Computed values

We ran DFT (PBE) on chalcostibite CuSbS2 (010) in Pnma, #62 (film thickness 7.7 Å) and found that its surface energy γ is 0.19 J/m2.